DFT results

DFT (PBE) gives W3KO9 (P6mm) (+1.6% uniaxial strain along [0001]) a mean transverse strain of -0.114 %.

DFT (r2SCAN) predicts that Mo2WC3 (P-6m2) (-1% uniaxial strain along [1-100]) has a mean transverse strain of 0.216 %.

DFT (PBEsol) gives hexagonal close-packed zinc (-2% uniaxial strain along [0001]) a mean transverse strain of 0.346 %.

DFT (PBEsol) predicts that Mn2Ti (P63/mmc) (+1.5% uniaxial strain along [1-100]) has a mean transverse strain of -0.569 %.

DFT (PBE) gives AlBAs2 (R3m) (+2.4% uniaxial strain along [1-100]) a mean transverse strain of -0.421 %.

DFT (r2SCAN) gives AuCu5Sn6 (P-3m1) (-0.75% uniaxial strain along [0001]) a mean transverse strain of 0.184 %.

DFT (PBE) gives Hf5CN4 (R-3m) (+1.5% uniaxial strain along [1-100]) a mean transverse strain of -0.398 %.

DFT (PBEsol) predicts that ordered TiGaSn0.5Ge0.5 (P4mm) (-0.5% uniaxial strain along [110]) has a mean transverse strain of 0.081 %.

DFT (PBEsol) predicts that alpha-gallium nitride (-1.5% uniaxial strain along [0001]) (remark: doubtful) has a mean transverse strain of 0.309 %.

DFT (r2SCAN) gives SnPbSeTe (P4/mmm) (+1.5% uniaxial strain along [001]) a mean transverse strain of -0.104 %.

DFT (PBEsol) gives Hf5C2N3 (I4/mmm) (+2.4% uniaxial strain along [001]) a mean transverse strain of -0.336 %.

DFT (PBE) predicts that ZrCdCSe (P3m1) (-1% uniaxial strain along [0001]) has a mean transverse strain of 0.150 %.